DFT results

Calculations on B_Si at the NiSi(001)/Si(001) interface (0.56×10¹⁴ per cm²) with r²SCAN (remark: another sort of site lies lower; an idealized interface; this method failed its lab check) yield an n-type SBH modulation by the interfacial dopant, relative to the undoped contact of 0.00 eV. Calculations on NiGe(101)/Ge(111) interface with Ti substituted for Ni (0.9×10¹⁴ per cm²) with r²SCAN (remark: the Fermi level reaches a band edge; an idealized interface; this method failed its lab check) yield an n-type SBH modulation by the interfacial dopant, relative to the undoped contact of 0.04 eV. With r²SCAN, we obtain for (001)-oriented MoSi₂ contact on (110)-oriented silicon, with arsenic substituted for silicon at the interface (1.59×10¹⁴ per cm²) (remark: a nearly equal site gives another shift; an idealized interface; this method failed its lab check) an n-type SBH modulation by the interfacial dopant, relative to the undoped contact of -0.35 eV. Calculations on (0001)-oriented Ti₅Si₃ contact on (111)-oriented silicon, with antimony substituted for silicon at the interface (1.95×10¹⁴ per cm²) with HSE06 (remark: a lone dopant may differ; an idealized interface; the same calculation in r2SCAN failed its lab check) yield an n-type SBH modulation by the interfacial dopant, relative to the undoped contact of -0.25 eV. With HSE06, we obtain for WSi₂(110)/Si(111) interface with Pd substituted for W (1.95×10¹⁴ per cm²) (remark: another sort of site lies lower; an idealized interface; the same calculation in r2SCAN failed its lab check) an n-type SBH modulation by the interfacial dopant, relative to the undoped contact of -0.01 eV. With HSE06, we obtain for NiSi(100)/Si(111) interface with interstitial O (1.3×10¹⁴ per cm²) (remark: another sort of site lies lower; an idealized interface; the same calculation in r2SCAN failed its lab check) an n-type SBH modulation by the interfacial dopant, relative to the undoped contact of 0.00 eV. With r²SCAN, we obtain for (001)-oriented MoSi₂ contact on (110)-oriented silicon, with bismuth substituted for silicon at the interface (0.8×10¹⁴ per cm²) (remark: an idealized interface; this method failed its lab check) an n-type SBH modulation by the interfacial dopant, relative to the undoped contact of -0.12 eV. With HSE06, we obtain for Pt-for-Ti substitution at the TiN/InP interface, TiN(001) ∥ InP(001) (1.43×10¹⁴ per cm²) (remark: the Fermi level reaches a band edge; a coarse k-mesh; an idealized interface; the same calculation in r2SCAN failed its lab check on Si and Ge) an n-type SBH modulation by the interfacial dopant, relative to the undoped contact of -0.24 eV. Calculations on In in place of Si at the interface of ZrSi2(010) on Si(001) (0.42×10¹⁴ per cm²) with r²SCAN (remark: an idealized interface; this method failed its lab check) yield an n-type SBH modulation by the interfacial dopant, relative to the undoped contact of 0.02 eV. Calculations on P in place of Si at the interface of Al(001) on Si(001) (1.69×10¹⁴ per cm²) with r²SCAN (remark: a lone dopant may differ; an idealized interface; this method failed its lab check) yield an n-type SBH modulation by the interfacial dopant, relative to the undoped contact of -0.11 eV. Calculations on Se substituting for As at the Al(001)/GaAs(001) interface, As-terminated (1.56×10¹⁴ per cm²) with HSE06 (remark: an idealized interface; the same calculation in r2SCAN failed its lab check on Si and Ge) yield an n-type SBH modulation by the interfacial dopant, relative to the undoped contact of -0.36 eV. With r²SCAN, we obtain for F as an interstitial at the interface of TiSi(001) on Si(111) (0.49×10¹⁴ per cm²) (remark: another sort of site lies lower; the Fermi level reaches a band edge; an idealized interface; this method failed its lab check) an n-type SBH modulation by the interfacial dopant, relative to the undoped contact of -0.07 eV. Calculations on P_Ge or P_Si substitutional defect at the CoSi₂(001)/Si₀.₅Ge₀.₅(001) interface (0.81×10¹⁴ per cm²) with r²SCAN (remark: an idealized interface; this method failed its lab check) yield an n-type SBH modulation by the interfacial dopant, relative to the undoped contact of -0.12 eV. With r²SCAN, we obtain for Se in place of Si at the interface of C54-TiSi2(010) on Si(001) (1.35×10¹⁴ per cm²) (remark: an idealized interface; this method failed its lab check) an n-type SBH modulation by the interfacial dopant, relative to the undoped contact of -0.03 eV. With r²SCAN, we obtain for (100)-oriented NiSi contact on (111)-oriented silicon, with bismuth substituted for silicon at the interface (1.3×10¹⁴ per cm²) (remark: an idealized interface; this method failed its lab check) an n-type SBH modulation by the interfacial dopant, relative to the undoped contact of 0.01 eV. Calculations on (212)-oriented NiSi contact on (001)-oriented silicon, with gallium substituted for silicon at the interface (1.69×10¹⁴ per cm²) with r²SCAN (remark: an idealized interface; this method failed its lab check) yield an n-type SBH modulation by the interfacial dopant, relative to the undoped contact of 0.00 eV.